Calculated properties

## SiGe (P6_3mc), lattice fixed to that of SiSn
LDA results
B0: 23 GPa

## Co-Ni-Al compound CoNiAl2 (P4/mmm), biaxially strained by +2.4% in the (100) plane
PBEsol results
cell length c: 5.893 Å
density: 6.049 g cm⁻³
mean distance to the closest neighbouring atom: 2.476 Å
shortest Co–neighbor distance in the first coordination shell: 2.468 Å
maximum first-shell bond length around cobalt: 2.468 Å
out-of-plane strain ε⊥ for the (100) orientation: -2.336 %

## Mo5Ge3 (I4/mcm)
PBE results
remark: doubtful: the average over energy may be far from the value at the Fermi level itself, and can even change the other way
density of states within about 0.4 eV of the Fermi energy: 0.690 states/eV per atom

## AlGa5As6 (aluminum gallium arsenide) (P31m)
PBEsol results
ΔEf: -0.32 eV atom⁻¹